crystal & system & theory & remark & result \\
\hline
monoclinic HfO$_{2}$($\bar{1}$11) with hydroxyl coverages of 2.3 OH/nm² (terminal) and 2.3 OH/nm² (bridging) & reaction O-H* + W(NtBu)2(NMe2)2 → O-W(NtBu)2(NMe2)* + HNMe2 (first ligand exchange), surface cell area 1.31 nm² & ωB97M-V//r2SCAN+rVV10 & not checked against measurements & E$_{ads}$ before reaction (negative = bound) -2.19 eV; reaction energy from separated reactants to separated products -0.95 eV; E(separated products, best site found) − E(separated reactants) -2.87 eV; reaction energy to the adsorbed product state, referenced to the separated reactants, before desorption -1.98 eV; desorption energy of the gaseous product 1.04 eV \\
pristine Pt(111) surface & reaction SiCl4 → SiCl3* + Cl* (dissociative adsorption), surface cell area 1.07 nm² & rev-vdW-DF2//r2SCAN+rVV10 & not checked against measurements; its electronic state is in doubt & E$_{ads}$ before reaction (negative = bound) -0.41 eV; reaction energy ΔE, separated reactants → product -1.26 eV; reaction energy at the most stable site found, from separated reactants to product -1.39 eV \\
LiF(100) surface & ligand transfer F* + SiH2Cl2 → Cl* + SiH2FCl, which hands Cl to a top Li atom (originally bonded to 5 F), surface unit cell of 1.18 nm² & rev-vdW-DF2//r2SCAN+rVV10 & not checked against measurements & E$_{ads}$ before reaction (negative = bound) -0.25 eV; reaction energy from the separated reactants to the separated products -0.05 eV; reaction energy to the adsorbed products, referenced to the separated reactants, excluding desorption -0.38 eV; product desorption energy 0.32 eV \\
OH/H-terminated Ge(100)-(2×1) (one of each per dimer, all OH on one side of the row) & etch step (*Ge)2(*GeH)Ge(OH) + HF(g) → (*Ge)2(*GeH)GeF + H2O(g) (HF replacing OH), reacting Ge with initial Ge–O 1.80 Å and Ge–Ge 2.44, 2.45, 2.52 Å, 1.80 Å bond cleaved, 1.28 nm² supercell & HSE06-D3(BJ)//r2SCAN+rVV10 with a CCSD(T) cluster correction & not checked against measurements & adsorption energy E$_{ads}$ before reaction (negative = exothermic) -0.67 eV; reaction energy from separated reactants to separated products -0.19 eV; E(adsorbed products) − E(separated reactants) -0.70 eV; desorption energy of the gas-phase product 0.51 eV \\
β-Si$_{3}$N$_{4}$(0001) with surface group densities of 6.0 nm⁻² for NH$_{2}$ and 6.0 nm⁻² for NH & etch step (*N)SiF3 + CHF3(g) → *N(CHF2) + SiF4(g) (CHF3 breaking the last Si-N back bond; once the site has reacted with 2 HF), 1.50 nm² supercell & r2SCAN+rVV10 & not checked against measurements & adsorption energy E$_{ads}$ before reaction (negative = exothermic) -0.45 eV; reaction energy from separated reactants to separated products -0.42 eV; E(separated products) − E(separated reactants) at the best site found -0.61 eV; E(adsorbed products) − E(separated reactants) -0.84 eV \\
Si0.5Ge0.5(100)-(2×1), with one H on each dimer atom & etch step H2O2(g) → H2O (near the surface, with no covalent bond to it) + O (on the site's own Ge and its neighbour Si), with the surface's Ge-Si (the named bond) parted (the first reaction of H2O2 near the Ge-Si dimer bond of (*Si)2(*SiH)GeH), near the site: one Si atom starts bonded to H at 1.49, Ge at 2.38, Ge at 2.39, Ge at 2.44 Å, 1.22 nm² cell & r2SCAN+rVV10 & not checked against measurements; one random arrangement of the alloy & E$_{ads}$ before reaction (negative = bound) -0.26 eV; ΔE$_{rxn}$ (separated reactants → product) -4.75 eV \\
clean InAs(001)(2×4)-β2 & reaction GaCl3(g) → GaCl2* + Cl* (dissociative adsorption) at the two atoms of one dimer (bare As and bare As), dimer in the top layer, surface cell of 2.96 nm² & r2SCAN+rVV10 & not checked against measurements & E$_{ads}$ before reaction (negative = bound) -1.76 eV; reaction energy ΔE, separated reactants → product 0.29 eV; reaction energy at the most stable site found, from separated reactants to product -0.67 eV \\
α-cristobalite SiO$_{2}$(101) surface with 4.9 single silanols/nm² & etch step (*O)SiCl3 + HCl(g) → *OH + SiCl4(g) (HCl breaking the last Si-O back bond; once the site has reacted with 2 HCl), 1.63 nm² supercell & r2SCAN+rVV10 & not checked against measurements & adsorption energy E$_{ads}$ before reaction (negative = exothermic) -0.50 eV; reaction energy from separated reactants to separated products 0.47 eV; E(adsorbed products) − E(separated reactants) 0.09 eV; desorption energy of the gas-phase product 0.38 eV \\
hydroxylated β-Ga$_{2}$O$_{3}$(010) with a terminal-OH coverage of 5.8 per nm² and a bridging-OH coverage of 5.8 per nm² & reaction O-GaMe2* + OH → O-GaMe(OH)* + Me (ligand's substitution by a radical; following O-H* + GaMe3 → O-GaMe2* + CH4; the grafted Ga is bonded to one O and one OH of the surface), surface cell area 1.37 nm² & rev-vdW-DF2//r2SCAN+rVV10 & not checked against measurements; an electron probably moves on adsorption; the surface has already gained unpaired spins & E$_{ads}$ before reaction (negative = bound) -1.83 eV \\
otherwise H-passivated C(110) diamond surface & reaction BH3(g) → BH2* + H* (dissociative adsorption) at two bonded surface atoms (bare C and bare C), surface cell area 1.07 nm² & RPBE//r2SCAN+rVV10 & not checked against measurements & E$_{ads}$ before reaction (negative = bound) -0.99 eV; reaction energy ΔE, separated reactants → product -2.36 eV \\
α-phase Al$_{2}$O$_{3}$(0001) surface after hydroxylation, with an areal density of bridging OH of 15.3 nm⁻² & reaction (O)2AlMe* + H2O → (O)2Al(OH)* + CH4 (co-reactant's ligand exchange; following O-H* + AlMe3 → O-AlMe2* + CH4 and then O-H* + O-AlMe2* → (O)2AlMe* + CH4; the grafted Al is bonded to two O and one OH of the surface), surface cell area 1.37 nm² & HSE06-D3(BJ)//r2SCAN+rVV10 & not checked against measurements & E$_{ads}$ before reaction (negative = bound) -0.66 eV; reaction energy from separated reactants to separated products -1.44 eV; reaction energy to the adsorbed product state, referenced to the separated reactants, before desorption -1.64 eV; desorption energy of the gaseous product 0.20 eV \\
NiCl$_{2}$(10$\bar{1}$4) surface & ligand transfer Cl* + SiI(CH3)3 → I* + SiCl(CH3)3, which hands I to a top Ni atom (originally bonded to 5 Cl), surface unit cell of 1.44 nm² & RPBE//r2SCAN+rVV10 & not checked against measurements & E$_{ads}$ before reaction (negative = bound) 0.13 eV; reaction energy from the separated reactants to the separated products -0.22 eV; reaction energy to the adsorbed products, referenced to the separated reactants, excluding desorption 0.78 eV \\